Calculated properties

Q: What does ωB97X-D3(BJ) give for gaseous Si(nPr)F2⁻ (singlet, anion of: difluoro(propyl)silicon)?
A: The Hirshfeld charge on Si is -0.09 e, the Hirshfeld charge on the propyl ligand is -0.32 e and the Hirshfeld charge q(F) per atom is -0.30 e.

Task: estimate the hybrid DFT (HSE06) result for an adatom of O on free-standing monolayer BiOCl (remark: the same atoms are lower as another defect; not checked against measurements).
Answer: binding energy of the free neutral atom to the sheet (positive if bound) 0.24 eV

Q: What does r²SCAN-D4//PBE0-D3(BJ) give for the gas-phase reaction Mo(CO)5(PMe3) → Mo(CO)4(PMe3) + CO (remark: this method missed its lab check)?
A: The bond dissociation enthalpy at 298 K is 178.1 kJ/mol.

Task: estimate the RPBE//rev-vdW-DF2 result for the surface reaction Al(CH<sub>3</sub>)<sub>2</sub>Cl<sub>2</sub>(ads) + ScCl<sub>2</sub>(ads) → Al(CH<sub>3</sub>)Cl<sub>2</sub>(ads) + Sc(CH<sub>3</sub>)Cl<sub>2</sub>(ads) on Al/Sc-terminated Al<sub>3</sub>Sc(111) (remark: the saddle is only one stage's, and another may be higher; DFT didn't follow the whole path).
Answer: activation energy relative to the separately adsorbed reactants 0.88 eV

Q: What does r²SCAN+rVV10 give for a C atom (bonded to 3 H and N; one of 2 alike) of intact adsorbed HNMe2 on TiN(111) with a mixed O/OH termination (O:OH = 2:1) filling all sites of the next N layer (adsorbed at a surface density of 1.08 × 10¹⁴ per cm²) (remark: an idealized termination; at best metastable, as a reacted form is lower)?
A: The bond length d(C-H) is 1.09 Å, the bond length d(C-N) is 1.47 Å and the z − z(top heavy atom of the adsorbate-free surface) is 2.8 Å.

Task: estimate the r²SCAN-D4//PBE0-D3(BJ) result for the gas-phase reaction Cu(triaz) → Cu + triaz (triaz: 1,3-diisopropyltriazenido) (remark: not checked against measurements).
Answer: bond dissociation enthalpy at 298 K 252.2 kJ/mol

Q: What does harmonic transition-state theory on r²SCAN+rVV10//rev-vdW-DF2 give for BO* → B* + O* on Si-terminated tetragonal WSi<sub>2</sub>(112) (remark: the same calculation in rev-vdW-DF2 missed its lab check on barriers; an adsorbed atom has sunk below the surface; the surface itself rearranges; a lower path, on which other bonds change too, may exist; the barrier may be too low, as DFT didn't follow the whole path)?
A: The 300 °C reverse rate constant per site at unit coverages, log10(k/s⁻¹) is 0.0.

Q: What does transition-state theory on r²SCAN-D4//PBE0-D3(BJ) with Lindemann falloff give for the gas-phase reaction Al(iPr-amd)(CH3)2 → Al(CH3CH(CH3)NC(CH2)NCH(CH3)CH3)(CH3) + CH4 (iPr-amd: N,N'-diisopropylacetamidinate) (remark: the same calculation in ωB97M-V missed its lab check on main-group rates)?
A: The log10(k<sub>uni</sub>/s⁻¹) at 300 °C, 100 Pa N<sub>2</sub> buffer gas is -10.3.

Q: What does optB88-vdW//rev-vdW-DF2 give for cyclo[C(CH<sub>3</sub>)(SiI<sub>3</sub>)CHCHCHCH]* → cyclo[C(CH<sub>3</sub>)(SiI<sub>2</sub>)CHCHCHCH]* + I* on the Sc/Si-terminated ScSi(010) surface (axes c < a < b) (remark: the same calculation in rev-vdW-DF2 missed its lab check; it probably has a faster way to split; no saddle, as the path falls straight to the products; a reactant or product has no intact minimum)?
A: The highest energy on the proposed pathway, relative to the vapor-phase reactant is -3.35 eV.

Q: What does r²SCAN+rVV10 give for the rutile phase of TiO<sub>2</sub> ((101) film at -1% biaxial strain, space group P21/c, the ideal rutile cell's axes) (remark: not checked against measurements; from finite fields, so perhaps 2-3% low)?
A: The ion-clamped dielectric constant in the a direction is 6.42, the bb component of the electronic dielectric tensor is 6.36 and the electronic (ion-clamped) permittivity along c is 7.58.

Q: What does r²SCAN+rVV10 give for the etch step Cl2(g) → Cl (on 1 Hf and 1 O) + Cl (on 1 Hf) (Cl2 breaking its Cl-Cl bond) on adsorbate-free amorphous HfO<sub>2</sub> (in-plane supercell area: 1.19 nm2) (remark: not checked against measurements; one patch of a glass that a learned potential made)?
A: The intrinsic activation energy (relative to the adsorbed reactant) is 0.05 eV, the transition-state energy relative to the separated reactants is -0.77 eV and the reverse barrier is 0.81 eV.

Task: estimate the r²SCAN+rVV10//rev-vdW-DF2 result for the Co(0001)-mediated dissociation BHN(C(CH<sub>3</sub>)(NCH(CH<sub>3</sub>)<sub>2</sub>))(CH(CH<sub>3</sub>)<sub>2</sub>)_ad → BN(C(CH<sub>3</sub>)(NCH(CH<sub>3</sub>)<sub>2</sub>))(CH(CH<sub>3</sub>)<sub>2</sub>)_ad + H_ad (remark: not checked against measurements; its magnetic state may differ from rev-vdW-DF2's).
Answer: reaction energy with each species adsorbed separately -0.32 eV

Task: estimate the PBEsol (partly with r²SCAN force constants) + T-matrix and Boltzmann transport result for an aluminum interstitial (Al<sub>i</sub>) in C [Fd-3m] (charge state +2, 1 unpaired electron, free-carrier scattering neglected, defect concentration 1 × 10²⁰ cm⁻³) (remark: the same calculation in r2SCAN missed its lab check on dopants that give free carriers; leaves out scattering by the defect's spin or reorientation; from a small supercell, whose images affect the defect strongly).
Answer: average rate of phonon scattering by defects at 4 THz from bond-stiffness changes alone 0.81 ns⁻¹, average rate of phonon scattering by defects at 6 THz from bond-stiffness changes alone 4.8 ns⁻¹, average rate of phonon scattering by defects at 8 THz from bond-stiffness changes alone 19 ns⁻¹, average rate of phonon scattering by defects at 12 THz from bond-stiffness changes alone 140 ns⁻¹, average rate of phonon scattering by defects at 16 THz from bond-stiffness changes alone 220 ns⁻¹ and average rate of phonon scattering by defects at 24 THz from bond-stiffness changes alone 220 ns⁻¹

Task: estimate the r²SCAN-D4//ωB97X-D3(BJ) result for electron-impact ion-pair formation from gas-phase GaH(AsH<sub>3</sub>) producing GaH⁻ and AsH<sub>3</sub>⁺ (remark: not checked against measurements).
Answer: thermochemical threshold E<sub>th</sub>(0 K) 9.66 eV

Task: estimate the r²SCAN+rVV10 result for polar orthorhombic (Pca21) ZrO2 with La on 6.25% of the cation sites and Nb on 6.25% of the cation sites ((001) film at 0% biaxial strain, one quasi-random Zr28La2Nb2O64 cell).
Answer: effective CN of La 6.9, mean interatomic distance from La to its bonded neighbors 2.377 Å, effective CN of Zr 6.7, mean interatomic distance from Zr to its bonded neighbors 2.147 Å, effective CN of Nb 6.3 and mean interatomic distance from Nb to its bonded neighbors 2.040 Å

Task: estimate the r²SCAN+rVV10 result for the reaction O-H* + WCl5 → O-WCl4* + HCl on amorphous SiO<sub>2</sub> surface with an OH density of 4.1 nm⁻² (1.45 nm² periodic slab model) (remark: one patch of a glass that a learned potential made; the slab has a lower form).
Answer: d_W-O (new bond, product state) 1.84 Å